DFT results

Task: estimate the r2SCAN+SOC result for the (100) surface of VPt2Pd6 [Fmmm] (7.7 Å film).
Answer: E_vac − E_F 4.93 eV